AlCuY [No. 189] / r2SCAN / electron-phonon resistivity at 300 K: 32.0 μΩ-cm
MgCu4Sn [F-43m], electrons / r2SCAN with spin–orbit coupling (remark: The undoped crystal's own electrons and holes change the coefficient by 10 μV/K or more up to 10²¹ per cm³ at 300 K, up to 10²¹ at 600 K and up to 10²¹ at 900 K, and the second set's often at heavier doping and lower temperature too. Those values, of which some even have their sign reversed, hang on the overlap, and on giving electrons and holes the same relaxation time. r2SCAN can close a real gap. HSE06 gives these bands no gap) / thermoelectric power (TEP) at 600 K with doping of 1e+18 per cubic centimetre: 11 μV K⁻¹ / thermoelectric power (TEP) at 600 K with doping of 1e+19 per cubic centimetre: 11 μV K⁻¹ / thermoelectric power (TEP) at 600 K with doping of 1e+20 per cubic centimetre: 11 μV K⁻¹ / thermoelectric power (TEP) at 600 K with doping of 1e+21 per cubic centimetre: 6 μV K⁻¹